Calculated properties

| Crystal | Symmetry | System | Method | Remark | Result |
|---|---|---|---|---|---|
| amorphous Ga-Zn mixed oxide with a molar Ga-to-Zn ratio of 1:1 | - | O atom (bonded to 4 Zn at 1.95 to 2.04 Å), pristine structure from quench run 7 | LAK on r²SCAN geometries | such values missed their lab check; a learned potential made the glass | ¹⁷O QCC (C_Q) -2.73 MHz |
| MoO2Cl2 adsorbed on silicon-terminated Mo3Si(110) after deposition of 8.9 at./nm² of silicon | - | simulation cell of 1.35 nm² in the surface plane | optB88-vdW//rev-vdW-DF2 | the same calculation in rev-vdW-DF2 missed its lab check on clean surfaces; an adsorbed state may be short-lived | adsorbate binding energy (negative = attractive) -2.63 eV |
| amorphous Ga-Zn mixed oxide with a molar Ga-to-Zn ratio of 1:5 | - | O atom (bonded to 2 Ga and 1 Zn; 2.55 Å from the defect) at an O vacancy with one H 2.5 Å away (charge -1; as H on metal; the missing O was bonded to 1 Ga and 3 Zn; the metals nearest to the vacant site are Ga at 1.6 Å, Zn at 1.6 Å, Zn at 1.7 Å, Zn at 2.5 Å and Ga at 3.2 Å) | HSE06 on r²SCAN geometries | such values missed their lab check; a learned potential made the glass; metals trap two of the electrons, and in HSE06 such forms are almost never as stable as charge +1 | ¹⁷O QCC (C_Q) 5.56 MHz |
| uncovered monoclinic WO3(001) | - | reaction MeOH → OMe* + H* (dissociative adsorption), 1.08 nm² slab cell | RPBE//r²SCAN+rVV10 | not checked against measurements | adsorption energy before reaction (negative if bound) -0.32 eV; reaction energy from separated reactants to product 1.08 eV; ΔE_rxn from the separated reactants to the product, at the most favourable site found 0.79 eV |
| SiH3SiH2 adsorbed on Mo(321) precovered with 7.2 Cl per nm² | - | 1.11 nm² cell | r²SCAN+rVV10//rev-vdW-DF2 | the same calculation in rev-vdW-DF2 missed its lab check on clean surfaces; the layer rearranges into a higher form than its reference, and a lower one may exist; an adsorbate has partly split; an adsorbed state may be short-lived | formation energy w.r.t. SiH4(g) + H2(g) -2.01 eV; change in adsorbate binding energy from the clean surface (positive = weakened, negative = strengthened) 1.81 eV |
| restructured form of amorphous Al2O3 with F | - | one impact of a neutral 50 eV Ar atom, at normal incidence onto a 0 K slab, aimed 0.1 Å from the highest Al, flight line 0.84 Å from F (1.3 Å above the top) and 0.10 Å from Al (at the top), depth below the top host atom, heights above it negative | r²SCAN molecular dynamics | one trajectory, not a mean; a learned potential made the glass | increase in potential energy at t = 36.5 fs 11.57 eV; increase in potential energy at t = 51.8 fs 20.04 eV; increase in potential energy at t = 70.7 fs 26.80 eV; increase in potential energy at t = 116 fs 24.87 eV; increase in potential energy at t = 138 fs 25.99 eV; increase in potential energy at t = 178.2 fs 24.02 eV |
| Li_i in amorphous Ti47N33O20 | - | initially placed in the largest voids and relaxed, averaged over sites | r2SCAN meta-GGA | a learned potential made the glass | Bader charge of Li at the transition state of the easiest hop 0.86 e; Bader volume of Li at the transition state of the easiest hop 2.9 Å^3; local magnetic moment of Li at the transition state of the lowest-barrier jump 0 Bohr magnetons; d_min(Li–X), X = any atom, at the lowest-energy-barrier saddle point 1.83 Å |
| monoclinic HfO2 | P21/c | C on O's site next to La on Hf's site, charge 0, spin 1/2, on the O site with 4 Hf at a mean 2.20 Å, about C1 symmetry, nucleus: La with 6 O at 2.24 to 2.45 Å and 1 C at 2.56 Å, part of the defect, 2.56 Å from the atom with the most spin | HSE06 hybrid DFT | the isotropic part lacks core polarization | ¹³⁹La A-tensor principal component (smallest in magnitude) -10.8 MHz; middle eigenvalue of the ¹³⁹La hyperfine interaction tensor (ordered by absolute value) -15.8 MHz; largest-magnitude principal value of the ¹³⁹La hyperfine tensor 42.7 MHz |
| an extra Zn atom in amorphous ZrSiO4 | - | charge 0, mean over cells' lowest sites | r2SCAN meta-GGA | not checked against measurements; a learned potential made the glass | E_sol vs. bulk Zn 1.38 eV; solution energy relative to an isolated Zn atom -0.10 eV |
| ruthenium(0001) carrying a quarter monolayer of oxygen in hcp hollows, (2×2) | - | band of the C-C stretch of CH bonded to two C and Ru (mixed with the bend of CH bonded to two C and Ru; skeletal bend at Ru bonded to two C and 9 Ru; the 4th highest in wavenumber of 4 such; one mode per cell) at the reacting site after the step RuCp2 → Ru(C5H5)* + C5H5*, lateral cell size 1.0 nm² | rev-vdW-DF2 | such values missed their lab check in r2SCAN+rVV10; another conformer than in r2SCAN+rVV10; the product may have lower forms | vibrational frequency in the harmonic approximation 992 cm-1 |
| alpha-quartz GeO2 | P3121 | vacancy of Ge next to interstitial H, charge 0, C1 symmetry | r2SCAN meta-GGA | - | H–O bond length at the defect 0.971 Å; H...O separation between the hydrogen of the defect and the closest acceptor it points towards 2.008 Å; O–O bond length at the defect 1.470 Å; net spin magnetic moment 1 Bohr magnetons |
| reaction Ir(C2H4)2(acac)* + O* → Ir(C2H4)2* + CH3C(O)2CHC(CH3)O* on Ir(111) precovered with 7.4 O per nm² | - | 1.61 nm² cell, acac: acetylacetonate | rev-vdW-DF2 | this method missed its lab check on clean surfaces' barriers; only an estimate, as no saddle converged | reaction barrier referenced to the separately adsorbed reactants 2.28 eV |
| a-SiO2 with 1.4 free OH/nm² | - | one impact of a neutral 35 eV Ar atom, normal incidence, impact parameters 0.34 Å to O (0.6 Å deep) and 1.46 Å to Si (1.2 Å deep), slab at 0 K, depth measured from the topmost host atom, positive inward | r²SCAN molecular dynamics | the total energy wasn't well conserved; one trajectory, not a mean; a learned potential made the glass | increase in potential energy at t = 38.3 fs 15.30 eV; increase in potential energy at t = 51.6 fs 20.36 eV; increase in potential energy at t = 92.1 fs 17.87 eV; increase in potential energy at t = 135.4 fs 18.79 eV; increase in potential energy at t = 216.9 fs 15.73 eV; increase in potential energy at t = 325.6 fs 12.35 eV |
| CHCCCH on Al/Ru-terminated RuAl(110) | - | - | r²SCAN+rVV10//rev-vdW-DF2 | the same calculation in rev-vdW-DF2 missed its lab check on binding energies; the slab's lower magnetic state isn't used | adsorption free energy in the harmonic approximation at 200 °C and 10 Pa -3.22 eV; adsorption free energy in the harmonic approximation at 300 °C and 10 Pa -2.93 eV; adsorption free energy in the harmonic approximation at 400 °C and 10 Pa -2.64 eV |
| Co substituting for W at the coincidence interface of tetragonal WSi2(110) with Ti-terminated TiN(111) | - | one solute atom per 0.71 nm², matched at 4:9 surface cells, rotated by 0.2°, TiN strained by 1.2% and 0.4% | r2SCAN meta-GGA | not checked against measurements; an idealized interface, with no sites tried inside the TiN; the conductor would break within itself first | solute energy on the TiN fracture surface minus that on a substitutional site in bulk WSi2 0.17 eV |
| amorphous In-Zn mixed oxide with a molar In-to-Zn ratio of 1:5 | - | O atom (neighbours Zn at 1.93 Å (which has 3 O), Zn at 2.01 Å (5 O), In at 2.03 Å (4 O); 2.36 Å from the defect) at an O vacancy with one H 3.3 Å away (charge 0; as H on metal; the missing O was bonded to 4 Zn; the metals nearest to the vacant site are In at 1.8 Å, Zn at 2.0 Å, Zn at 2.1 Å, In at 2.5 Å and Zn at 3.4 Å) | HSE06 on r²SCAN geometries | a learned potential made the glass; it may ionize in a larger cell; this form is never the stable one in HSE06 | s-projected atomic spin population (PAW sphere) 0.002 electrons; p-orbital spin population in the atom's PAW sphere 0.077 electrons |
| gaseous Sn(OH) | - | name: hydroxotin | G0W0@ωB97X-D3(BJ)//ωB97X-D3(BJ) | not checked against measurements | electron binding energy of occupied level 1, numbered downward from the highest with degenerate levels taken together 6.9 eV; electron binding energy of occupied level 2, numbered downward from the highest with degenerate levels taken together 10.6 eV; electron binding energy of occupied level 3, numbered downward from the highest with degenerate levels taken together 11.1 eV; electron binding energy of occupied level 4, numbered downward from the highest with degenerate levels taken together 11.4 eV; electron binding energy of occupied level 5, numbered downward from the highest with degenerate levels taken together 13.2 eV; electron binding energy of occupied level 6, numbered downward from the highest with degenerate levels taken together 13.8 eV |
| O vacancy with added NH near the interface of amorphous Al2O3 on amorphous InGaZnO4 | - | 0.2 Å into the a-InGaZnO4 from interface 1 | TASK | one site in one model; shallow levels aren't counted; the passivant doesn't stay bonded at the defect; includes a wider rearrangement of the stack; a more oxidized form may be more stable | stable defect charge at EF − EV = 0, with EV that of a-InGaZnO4 6 e |
| SiF3CH3 on Si-terminated ZrSi2(021) (cell axes c < a < b) | - | - | rev-vdW-DF2 | this method missed its lab check | adsorbate binding energy (negative = attractive) -0.28 eV; formation energy with CH4(g), SiH4(g), HF(g) and H2(g) as reference species -4.15 eV |
| adsorbed AlI3 on NiAl(110) (mixed Al/Ni termination, CH2CHCH2 precoverage 3.2 nm⁻²) | - | simulation cell of 0.94 nm² in the surface plane | r²SCAN+rVV10//rev-vdW-DF2 | the same calculation in rev-vdW-DF2 missed its lab check on clean surfaces; the layer rearranges into a higher form than its reference, and a lower one may exist | adsorbate binding energy (negative = attractive) -2.09 eV |
| a free-standing (111) film of 5 cation layers cut from cubic (Fm-3m) ZrO2 | - | with 1 HF taken up on each face per 45 Å² cell | r²SCAN+rVV10 | not checked against measurements; the film left that phase as it relaxed, and what it became depends on the search | interlayer relaxation between cation layers 1 and 2 relative to the bulk (numbered from the surface, averaged over both faces) 2.1 %; interlayer relaxation between cation layers 2 and 3 relative to the bulk (numbered from the surface, averaged over both faces) 1.9 % |
| acid-promoted Zr-O bond hydrolysis of ZrF3-OSi(OH)3 by H3O⁺ in aqueous solution (cluster model of Zr silicate) | - | explicit solvation by 3 extra waters, 1 molar etchant, hydrolytic mechanism | r²SCAN-D4/SMD//B3LYP-D4 | this method missed its lab check; includes the metal's uptake of water; the metal may hold too few waters; forms with a further bridge, which can be much lower, were left out | ΔGRC relative to isolated reactants (T = 25 °C) -41.4 kJ mol⁻¹; transition-state Gibbs energy with respect to the separated reactants (Zr–O scission, 25 °C) -28.0 kJ mol⁻¹; Gibbs free energy of the product complex relative to the separated reactants at 25 °C -47.0 kJ mol⁻¹ |
| amorphous In-Ga-Zn oxide (In:Ga:Zn = 1:4:1) | - | Ga atom (bonded to 5 O at 1.83 to 2.17 Å) (the higher in coupling of 2 such), defect-free, quenched sample 7 | LAK on r²SCAN geometries | such values missed their lab check; a learned potential made the glass | gallium-71 quadrupolar coupling C_Q 21.8 MHz |
| gas-phase ion-pair formation e⁻ + Cu(nacnac)(N2) → Cu(N2)⁻ + nacnac⁺ (rearranged) + e⁻ | - | nacnac: N,N'-dimethyl-2,4-pentanediiminato | PBE0-D3(BJ)//ωB97X-D3(BJ) | not checked against measurements | thermochemical onset at 0 K 7.24 eV |
| wurtzite Al0.67Sc0.33N(0001) capacitor with short-circuited Pt(111) electrodes | - | 8 cation planes thick, ordered alloy with zigzag chains of the rarer cation, fcc Pt strained to fit the film, abrupt single-domain model, polarized from bottom to top, with one N moved from the film's outermost layer into the electrode at the bottom interface, one per 55 Å², neutral cell, planes counted from the interface that the polarization points away from | r²SCAN+rVV10 | not checked against measurements; an electrode reconstructed | layer-resolved density of states at EF for cation layer 1 0.020 per eV per cation; layer-resolved density of states at EF for cation layer 2 0.0028 per eV per cation; layer-resolved density of states at EF for cation layer 3 0.00034 per eV per cation; layer-resolved density of states at EF for cation layer 4 8.3e-05 per eV per cation; layer-resolved density of states at EF for cation layer 5 0.00032 per eV per cation; layer-resolved density of states at EF for cation layer 6 0.00080 per eV per cation |
| ZnO | - | vacancy–Na defect pair (V_O–Na_Zn), N↑ − N↓ equivalent to 0 μB at q = +1 and 1 μB at q = 0 | HISS + one-dimensional multiphonon theory with HSE06 coupling | one charge is never the lowest (negative U); from an extrapolated curve; other routes probably dominate; near or past the s-wave limit, so it only shows fast capture; such values missed their lab check badly, and real capture can be far faster | direct multiphonon-emission cross section for conduction-band electron capture at 300 K, q = +1 6e-14 cm² |
| gaseous Pd(OH)2 | - | name: dihydroxopalladium | binary-encounter-Bethe (BEB) theory on G0W0 levels//ωB97X-D3(BJ) | not checked against measurements | maximum total electron ionization cross section σ_max 10.3 Å²; electron energy at the ionization cross section maximum 88 eV |
| Al6Re | Cmcm, orthorhombic | off-stoichiometric, +0.2 at.% Re | RPBE + transition-state theory with r²SCAN vibrations | the same calculation in r2SCAN missed its lab check on diffusion in compounds; a lower path may exist | Arrhenius activation energy of the a-axis net-transport diffusion coefficient (not the tracer one) of Re at 300 °C 2.32 eV; log10 D_Re (cm²/s) at 100 °C, ∥ a, net transport, not tracer -33.9; log10 D_Re (cm²/s) at 300 °C, ∥ a, net transport, not tracer -23.0; log10 D_Re (cm²/s) at 400 °C, ∥ a, net transport, not tracer -19.9 |
| amorphous In-Ga-Zn oxide (In:Ga:Zn = 2:3:1) | - | hydroxyl's O at an O vacancy holding two H (charge +2) | r²SCAN ΔSCF | a learned potential made the glass; some sites include a lasting rearrangement of the glass | 1σ width of the O 1s core-level shift (CLS) distribution for 8 sites 0.34 eV |
| clean Ge(001)-(2×1) apart from the reaction site | - | reaction SiHCl2* → SiCl2* + H* (decomposition of an adsorbed fragment; the group's H moves to a surface Ge atom that is bonded to its site, and its Si atom bonds to a surface Ge atom that is bonded to its site) at neighbouring atoms of two dimers in one row (Ge-SiHCl2 and Ge-H), 2.56 nm² slab cell | HSE06-D3(BJ)//r²SCAN+rVV10 | not checked against measurements; the reference surface relaxed to a lower form | ΔrE 0.13 eV; reaction energy for forming the product at the most favourable site found -0.18 eV |
| amorphous In-Ga-Zn oxide (In:Ga:Zn = 5:1:3) | - | O atom (bonded to 1 In and 2 Zn; to 3 In and 1 Zn without the defect; 1.86 Å from the defect) at an O vacancy (charge +2; the missing O was bonded to 3 In and 1 Zn; nearest metals Zn at 2.1 Å, In at 2.5 Å, In at 2.6 Å, In at 2.8 Å and Zn at 3.1 Å) | LAK on r²SCAN geometries | such values missed their lab check; a learned potential made the glass; includes a lasting rearrangement of the glass | ¹⁷O QCC (C_Q) 4.68 MHz |
| reaction Ni(acac)2* → Ni(acac)* + acac* on Ni/Si-terminated NiSi(111) precovered with 2.6 Si per nm² | - | 1.54 nm² cell, acac: acetylacetonate | RPBE//rev-vdW-DF2 | DFT didn't follow the whole path; it binds differently on the clean surface; the clean surface's value is doubtful; the top lies below the separated reactants or products | ETS(covered) − ETS(clean), both relative to the gas phase 0.31 eV |